Simulation summary

Calculations on the reaction O-Si(NMe2)3* + NH3 → O-Si(NH2)(NMe2)2* + HNMe2 (co-reactant's ligand exchange; following O-H* + Si(NMe2)4 → O-Si(NMe2)3* + HNMe2; the grafted Si is bonded to one O of the surface) on SiO$_{2}$(101) (α-cristobalite, 4.9 single silanols/nm²) (slab area 1.63 nm² per cell) with HSE06-D3(BJ)//r2SCAN+rVV10 (remark: not checked against measurements) yield an energy change on reactant adsorption (adsorbed minus separated) of -0.66 eV, an overall reaction energy ΔE (isolated reactants → isolated products) of -0.07 eV, a reaction energy from separated reactants to separated products at the most favorable site found of -0.16 eV, a reaction energy ΔE from non-interacting reactants to adsorbed products, desorption not included of -0.63 eV and a ΔE for desorption of the volatile product of 0.56 eV. Calculations on the etch step (*Si)3SiCl + F(g) → Si-F-Si, with the radical bridging the two atoms whose bond has parted (F• breaking the Si-Si back bond) on Si(111) with every top Si atom bearing a single Cl (1.15 nm^2 surface supercell) with rev-vdW-DF2//r2SCAN+rVV10 (remark: not checked against measurements; the gas has taken charge in one state, which semilocal DFT tends to put too low) yield an energy of adsorption before the reaction step (negative if bound) of -0.87 eV. With HSE06-D3(BJ)//r2SCAN+rVV10, we obtain for the etch step (*Ge)SiH2F + HCl(g) → *GeH + SiH2ClF(g) (HCl breaking the last Si-Ge back bond) on Ge(111), with one H on each top Ge atom (1.25 nm² cell) (remark: not checked against measurements) an energy change on adsorption of the intact reactant (negative if bound) of -0.25 eV, an overall reaction energy (isolated reactants to isolated products) of -0.51 eV, an adsorbed product complex energy with respect to the isolated reactants of -0.78 eV and an energy required to desorb the volatile reaction product of 0.27 eV.